According to GGA-PBEsol, CsRb2InBr2Cl2 (P2/m) has a mean clamped-ion dielectric constant of 3.013 and a mean long-wavelength refractive index of 1.736. According to HISS, B2 RuSi (remark: without LO-TO splitting) has a highest Γ-point phonon frequency of 234 cm^-1. According to GGA-PBEsol, Na3AuO (Pm-3m, #221) has a min. optical phonon freq. at Γ (imag. as negative) of 81.43 cm^-1 and a birefringence Δn (ne − no) of 0.000. At the Hartree-Fock level, Mg4ZnCdO6 (C2/m, #12) shows a mean atomic volume of 10.0 Å3/atom. According to GGA-PBEsol, ordered MgS0.2Se0.8 (Immm, #71) ([010] axis strained uniaxially by +1.2%) has a min. optical phonon freq. at Γ (imag. as negative) of 89.63 cm^-1, an average κL at 300 K of 5.874 W m⁻¹ K⁻¹ and a mean κ_lat of the monoisotopic crystal at T = 300 K of 5.952 W m⁻¹ K⁻¹. According to MACE-MPA-0 (machine-learned potential), SrFePtP2 (I-4m2, #119) has a bulk elastic modulus of 69 GPa. According to r²SCAN, AgTlGeF6 (P312, #149) has a lattice parameter a of 5.885 Å, a theoretical density of 5.159 g/cm^3, a nearest-neighbor distance averaged over all atoms of 1.989 Å, a shortest bond length from Ge to its first coordination sphere of 1.808 Å and a maximum first-shell bond length around germanium of 1.808 Å. At the GGA-PBEsol level, Li2CaO2 (P-3m1, #164) shows a mean atomic volume of 10.4 Å3/atom.